{"formula": "A15 V3Sn", "case": "molybdenum incorporated on the vanadium sublattice, 1-in-24 replacement", "xc": "LDA", "DOS near E_F (about ±0.4 eV) [states/eV per atom]": 1.358}